First-principles data

Compound  Symmetry  Case  Functional  Remark  Result
SnHPO4 (tin(II) hydrogen phosphate)  P21/c  -  r²SCAN+rVV10  without LO-TO splitting  highest zone-center phonon frequency 2957 cm⁻¹
Mg2SSe2Zn  Cmc21  at a temperature of 600 K  DFT-r2SCAN  -  frequency below which heat is carried in 100 nm grains (50%) 55 cm-1; frequency below which heat is carried in 100 nm grains (90%) 114 cm-1
CaAl2S4 (calcium thioaluminate)  Fddd  at a temperature of 300 K  DFT-r2SCAN  -  lattice thermal conductivity 2.4 W/(m K); isotopically pure lattice thermal conductivity 2.5 W/(m K); lattice thermal conductivity in 100 nm grains 1.9 W/(m K); lattice thermal diffusivity 1.5 mm²/s; isochoric heat capacity 1.63 MJ/(m³ K); heat capacity weighted anharmonic linewidth percent of frequency 1.6
CsPt2Se3  R-3m  -  r²SCAN+rVV10 and r²SCAN  -  strongest Raman line 210 cm-1; strongest Raman line percent of area 42; strongest Raman line efficiency 5600 ×10⁻⁹ per cm per sr; total Raman efficiency 13000 ×10⁻⁹ per cm per sr; mean electronic permittivity 8.37
rock-salt erbium antimonide  -  holes  DFT-HSE06  -  Seebeck coefficient at 900 K (doping 1e+18 per cm³) -13 μV/K; Seebeck coefficient at 900 K (doping 1e+19 per cm³) -13 μV/K; Seebeck coefficient at 900 K (doping 1e+20 per cm³) -11 μV/K; Seebeck coefficient at 900 K (doping 1e+21 per cm³) 12 μV/K
Mn2SiO4  Pnma  -  r²SCAN+U  -  rms displacement along one axis at 0 K (Mn) 0.045 Å; rms displacement along one axis at 0 K (Si) 0.041 Å; rms displacement along one axis at 0 K (O) 0.056 Å
KEuMo2O8  P-1  -  DFT-r2SCAN  -  rms displacement along one axis at 298 K (K) 0.123 Å; rms displacement along one axis at 298 K (Eu) 0.083 Å; rms displacement along one axis at 298 K (Mo) 0.088 Å; rms displacement along one axis at 298 K (O) 0.112 Å
Ag2Ge2Sr  I4/mmm  -  DFT-r2SCAN  -  mean on site force constant (Sr) 63 N/m; mean on site force constant (Ag) 59 N/m; mean on site force constant (Ge) 104 N/m